{"compound": "amorphous Ga-Zn mixed oxide with a molar Ga-to-Zn ratio of 2:1", "system": "Ga atom (bonded to 4 O; 3.74 Å from the defect) at an O vacancy with one H 2.5 Å away (charge -1; as H on metal; the missing O was bonded to 2 Ga and 2 Zn; the metals nearest to the vacant site are Zn at 1.6 Å, Ga at 2.1 Å, Ga at 2.2 Å, Zn at 2.4 Å and Ga at 3.6 Å)", "method": "r2SCAN", "remark": "not checked against measurements; a learned potential made the glass; metals trap two of the electrons; without the cell's charged background, about 0.2 eV higher per unit of positive charge; with the core hole its sign may differ", "initial-state chemical shift of the Ga 1s binding energy from its mean in the defect-free film [eV]": -0.15, "initial-state Ga 1s core-level binding energy shift relative to the same atom in the defect-free structure [eV]": 0.00}